Computed values

rev-vdW-DF2 predicts that the (100) Pt7SnSb2 surface (space group I4/mmm) (7.9 Å film) has a DOS within ~0.2 eV of EF of 0.546 states/eV per atom.
HSE06 hybrid DFT gives Sc2Zr2Ag (space group I4/mmm) a DOS within ~0.2 eV of EF of 1.177 states/eV per atom.